We ran DFT-r2SCAN on a Si dangling bond (backed by three Si, a model of the Pb1 centre) with added F near the interface of Si(001) surface covered with SiO2 (at a depth of 0.7 Å in the Si from interface 2) (remark: one site in one model; shallow levels aren't counted; a lower structure may be missing) and found that its stable charge state throughout the Si band gap is 0.00 e.